First-principles data

## Sc(C2H5O7P2)(OH)(H2O)3⁻ (aq), distorted octahedral, singlet, ligand bound by 2 phosphoryl O, protonated at alcohol O and phosphoryl O; ligand, in any protonation state: 1-hydroxyethane-1,1-diphosphonate
ωB97M-V/SMD//B3LYP-D4 with no outer waters results
HOMO energy: -9.463 eV
LUMO energy (may be a diffuse state): 0.536 eV
continuum solvation energy: -515.3 kJ/mol
dipole moment (about the center of mass): 24.06 D

## aqueous [Cd(C2H8N2)(H2O)4]²⁺, octahedral, singlet, ligand bound by 2 amine N; ligand, in any protonation state: ethylenediamine
ωB97M-V/SMD//B3LYP-D4 with no outer waters results
HOMO energy: -10.159 eV
LUMO energy (may be a diffuse state): 0.399 eV
continuum solvation energy: -828.5 kJ/mol
dipole moment (about the center of mass): 3.42 D

## dication [Ga(NH3)2(OH)(H2O)3]²⁺ in water, octahedral structure, 2S + 1 = 1
ωB97M-V/SMD//B3LYP-D4 with no outer waters results
HOMO energy: -10.951 eV
LUMO energy (may be a diffuse state): 0.249 eV
continuum solvation energy: -955.3 kJ/mol
dipole moment (about the center of mass): 10.46 D

## [ReO3(OH)(H2O)] in water, distorted trigonal bipyramidal, singlet
ωB97M-V/SMD//B3LYP-D4 with no outer waters results
HOMO energy: -11.343 eV
LUMO energy (may be a diffuse state): -0.526 eV
continuum solvation energy: -92.4 kJ/mol
dipole moment: 5.49 D